DFT results

the fcc Rh(111) / 7.1 Cl atoms per nm² / fcc Rh(111) junction, listed from the bottom up, close-packed rows parallel, the two leads twinned; DFT (r2SCAN) (remark: an idealized interface); average Bader charge per Cl atom in the interlayer -0.41 e; minimum Cl–Rh separation 2.32 Å
CsCl-type IrAl(110)/7.9 Cl atoms per nm²/CsCl-type IrAl(110) junction, listed from the bottom up, close-packed rows parallel; DFT (r2SCAN) (remark: an idealized interface); average Bader charge per Cl atom in the interlayer -0.62 e; minimum Cl–Al separation 2.67 Å; minimum Cl–Ir separation 2.50 Å
C54 TiSi2(001) / 7.7 Cl atoms per nm² / bcc Mo(110) junction, listed from the bottom up, matched at 4:11 surface cells, strained by up to 2%, each crystal's close-packed rows turned from the last one's by 13°, with a the shortest axis and c the longest; DFT (r2SCAN) (remark: an idealized interface; a lower structure may exist); average Bader charge per Cl atom in the interlayer -0.70 e; minimum Cl–Si separation 2.88 Å; minimum Cl–Ti separation 2.29 Å; minimum Cl–Mo separation 2.40 Å